DFT results

Q: What does r²SCAN with spin-orbit coupling give for TlBiTe2 in R-3m?
A: The r²SCAN bandgap Eg with SOC is 0.05 eV.

Task: estimate the r²SCAN with spin-orbit coupling result for Hg3Te2S in Cc.
Answer: r²SCAN bandgap Eg with SOC 0.00 eV